Calculated properties

PBE+D3(BJ) run on ZrTe2, free-standing 2D crystal, two layers, parallel, Te over Zr finished: work function = 4.86 eV
HSEsol run on InSe, sheet, two layers, turned 180°, Se over a hollow finished: electron affinity = 4.46 eV
rVV10 run on Mg3Sb2P4 (P-43m) finished: formation energy = -0.11 eV/atom
r2SCAN meta-GGA run on PtTe, free-standing 2D crystal, two layers, parallel, Te over Pt finished: density of states within about 0.2 eV of the Fermi level = 0.526 states/eV per atom